## Ba2Cu2ThSe5 (space group C2/m)
r2SCAN+rVV10 results
total magnetic moment per atom: 0.00 μB per atom

## CuP2Se (space group Pbca)
hybrid DFT (HSE06) results
theoretical minimum vertical gap between the valence and conduction bands: 1.61 eV

## YNiC (space group P42/mmc)
DFT (r2SCAN) results
enthalpy of formation: -0.47 eV atom⁻¹

## CsRbO2 (space group P-62m)
r2SCAN+rVV10 results
volume: 22.1 A^3/atom